Calculated properties

* TaNiAl2 (P4/mmm), (110) surface, 4.0 Å film: vdW-DF-C09 N(E) within ~0.2 eV of EF 0.512 states/eV per atom
* InGaS3 (P61), V substituting for Ga, 1 in 6: DFT (PBEsol) net spin magnetisation per cell 2 μB, largest atomic spin magnetic moment 1.538 μB